First-principles data

LaCoSiP [P4/nmm]
functional: HISS
remark: doubtful: the cells may be in different spin or electronic states, so their differences needn't come from the stated change
total magnetic moment per atom: 0.12 Bohr magnetons per atom

Zr2Sc2Co3Ga intermetallic [P4mm], superlattice with a 2 + 2 repeat
functional: LDA
total magnetic moment per atom: 0.11 Bohr magnetons per atom

HfCoPdIn intermetallic [P4/nmm]
functional: v2-sregTM
total magnetic moment per atom: 0.25 Bohr magnetons per atom

L21 FeCo2Al
functional: SCAN
total magnetic moment per atom: 1.25 Bohr magnetons per atom
observed: saturation moment per atom = 1.24 μB (Heusler)

cesium nickel rhodium sulfide (Cs2NiRhS4) [P2/m], superlattice with a 3 + 3 repeat
functional: r2SCAN
total magnetic moment per atom: 0.12 Bohr magnetons per atom

GdInAl2 [P4/mmm]
functional: LDA
total magnetic moment per atom: 1.72 Bohr magnetons per atom

Ba2Mg4CoPt intermetallic [Amm2], superlattice with a 1 + 1 repeat
functional: HSE06
total magnetic moment per atom: 0.21 Bohr magnetons per atom

Co2PtNi3 [Amm2]
functional: LDA
total magnetic moment per atom: 0.96 Bohr magnetons per atom